Computed values

triclinic Hg2S6SnZn3 (P1, No. 1)
functional: PBEsol
formation energy: -0.47 eV atom⁻¹